When an In atom (with a share of the trapped electrons; neighbours O at 2.11, 2.11, 2.14 and 2.18 Å; nearest metal Zn at 2.91 Å; 4.38 Å from the defect) at interstitial H (charge -1; as a hydroxyl; nearest metals Zn at 2.5 Å, Zn at 2.7 Å, In at 2.8 Å, In at 2.8 Å and In at 2.9 Å) in amorphous indium zinc oxide with an atomic In:Zn ratio of 5:1 is calculated with r2SCAN ΔSCF (remark: not checked against measurements; a learned potential made the glass; it may ionize in a larger cell; metals trap two of the electrons, and in HSE06 such forms are almost never as stable as charge +1; without the cell's charged background, about 0.2 eV higher per unit of positive charge), the core-level In 3d binding-energy shift (relative to its element's mean in the defect-free film) is -0.76 eV.
We ran r2SCAN+rVV10 on r2SCAN geometries on an Rh atom dissolved interstitially in amorphous Hf2Si2O5N2 (mean over cells' lowest sites) (remark: not checked against measurements; a learned potential made the glass) and found that its transition level above valence band (+2/+1) is 0.92 eV, its transition level above valence band (+1/0) is 1.71 eV and its transition level above valence band (0/-1) is 1.95 eV.
We ran transition-state theory on PBEsol on Pt/Pd(111) (single adatom, B step, triangular microfacet) (remark: the same calculation in r2SCAN+rVV10 missed its lab check on barriers; the adatom is metastable, as it's lower once it enters or rearranges the surface; the program warned about an electronic state; the prefactor is assumed, and may be tenfold off) and found that its rate per path of descending the step by exchange (25 °C) is 3.5e+08 s⁻¹, its rate per path of descending the step by exchange (100 °C) is 1.9e+09 s⁻¹, its rate per path of descending the step by exchange (250 °C) is 1.4e+10 s⁻¹ and its rate per path of descending the step by exchange (400 °C) is 4e+10 s⁻¹.
When MoO2Cl2 on bare (11-20)-oriented 4H-SiC (coverage 0.93 per nm², intact) is calculated with HSE06-D3//r2SCAN+rVV10 (remark: the same calculation in r2SCAN+rVV10 missed its lab check; partly dissociated, with a bond stretched by over 18%), the adsorption energy (negative if bound) is -5.54 eV.
When Mg on Ga's site next to a vacancy of As in zinc-blende GaAs (space group F-43m) (charge 0) is calculated with r²SCAN, the Bader charge of As (one atom 4.7 Å from the defect's centre) is -0.66 e and the Bader charge of As (mean over 2 atoms 4.8 Å from the defect's centre) is -0.65 e.
We ran ωB97X-D3(BJ) on the metathesis reaction TiHBr3 + BH3 → TiH2Br2 + BH2Br in the gas phase and found that its reaction entropy at 298 K and 1 bar is 23.2 J/(mol K) and its zero-point contribution to the reaction enthalpy is -2.6 kJ/mol.
We ran LAK on r2SCAN geometries on Ge-site-doped SiGe (F-43m) with 2.2×10²⁰ N atoms per cm³ (0.926% of that sublattice) (ordered alloy, periodic array of neutral dopants, at the undoped r2SCAN lattice, site symmetry 3m, no spin-orbit coupling) (remark: not checked against measurements) and found that its energy of the conduction valley at L relative to the band edge (undoped host) is 0.451 eV and its change on doping in the energy of the conduction valley at L relative to the band edge is 0.052 eV.
We ran DD-r2SCAN on Mn on Hf's site in HfSiO4 (space group I41/amd) (net spin 5 μB at charge +2 and 4 μB at charge +1) (remark: the spin is unsure; one vibration describes it poorly; the carrier changes its orbital on the way; from an extrapolated curve; such barriers missed their lab check, and real ones can be far lower) and found that its classical capture barrier from the configuration-coordinate curves (hole capture at charge +1) is 0.09 eV and its Marcus capture barrier (hole capture at charge +1) is 0.09 eV.